DFT results

double perovskite La$_{2}$MgGeO$_{6}$, Cu$_\text{Mg}$ center, 1/4 substitution
functional: DFT-r2SCAN
total magnetic moment per cell: 1 μB

rhombohedral PtNiSr$_{3}$O$_{6}$ [R$\bar{3}$c], neutral V$_\text{Sr}$ center, cell size N$_{atoms}$ = 44
functional: PBE0-1/3
remark: doubtful
calculated largest spacing between adjacent energy levels near the Fermi level: 2.028 eV